With r2SCAN, we obtain for tetragonal CaNi2SiP [No. 107] a magnetic moment of 0.00 Bohr magnetons per atom.
With r2SCAN, we obtain for tetragonal LaIrGa [No. 109] a magnetic moment of 0.00 Bohr magnetons per atom.
With PBEsol, we obtain for SrZnSi [P63/mmc] a magnetic moment of 0.00 Bohr magnetons per atom.
Calculations on cubic Li5Pt4Bi4 [No. 215] with r²SCAN+rVV10 yield a magnetic moment of 0.00 Bohr magnetons per atom.